At the r2SCAN meta-GGA level, ErMg2S3 [P-3m1] shows a bulk modulus K of 87 GPa.
At the AMSET without the carriers' screening of phonons (r2SCAN's bands fitted to HSE06's, with spin-orbit coupling) level, Li2HfTiRhIrGeSi [R3m] (temperature: 900, bands: hse06, carriers: holes, doping: 19) shows an AMSET-predicted Seebeck coefficient α at nh = 10¹⁹ cm⁻³ and T = 900 K of 638 μV K⁻¹, a (S²σ)_max for hole doping (AMSET, T = 900 K) of 62.7 μW/(cm K²), a maximum p-type power factor along the best axis at 900 K from AMSET of 63.3 μW/(cm K²), a p-type power factor anisotropy at 900 K (AMSET, best-axis peak over worst-axis value at the same doping) of 1.0 and a peak p-type ZT at 900 K with an assumed lattice thermal conductivity of 2.47.
At the r2SCAN meta-GGA level, the FeWO4(2 2 -1) surface [P2/c] shows a surface energy σ of 0.63 J/m2.
According to r2SCAN meta-GGA, CsBaP [F-43m] has a computed VBM–CBM gap of 1.19 eV.
According to DFT-LDA, the U4WMo(10-12) surface [P6/mmm] has a work function of 4.11 eV.
At the r2SCAN meta-GGA level, Mg2Cd4Ge2Te3Se5 [P3m1] shows an E_f of -0.71 eV atom⁻¹.
According to r2SCAN meta-GGA, LiNi2Al [Fm-3m] has a D_calc of 5.64 g/cm^3, an E_hull (compound itself excluded from the hull) of 20 meV per atom, a cohesive energy of the solid of 3.98 eV atom⁻¹ and a DOS at the Fermi level of 0.34 per eV per atom.
According to r2SCAN meta-GGA, YScPo2 [P-3m1] has an E_f of -1.07 eV atom⁻¹.
At the r2SCAN meta-GGA level, La3PdGa3Si2 [P-62m] shows a D_calc of 6.32 g/cm^3, an E_hull (compound itself excluded from the hull) of 52 meV per atom, a cohesive energy of the solid of 4.60 eV atom⁻¹ and a DOS at the Fermi level of 0.60 per eV per atom.
According to r2SCAN meta-GGA, Nb8CuCd [P4mm] has a bulk modulus K of 157 GPa.
According to r2SCAN meta-GGA, YIr(BO3)2 [R-3] has a G-modulus of 63 GPa and a modulus of elasticity in tension of 169 GPa.
At the r2SCAN meta-GGA level, Sc6Fe17Ga6Sb [Fm-3m] shows a net magnetization of 1.45 μB/atom.